Simulation summary

According to hybrid DFT (HSE06), K2CaCu2Cl6 (C2/m) has a calculated Eg^dir of 4.23 eV and a calculated band gap including spin-orbit coupling of 4.14 eV.
At the r2SCAN+U level, BiCuCr2O8 (I-4m2, tetragonal) shows a calculated Eg^dir of 1.00 eV, a calculated band gap including spin-orbit coupling of 0.88 eV and a calculated lowest direct bandgap including spin-orbit interaction of 0.90 eV.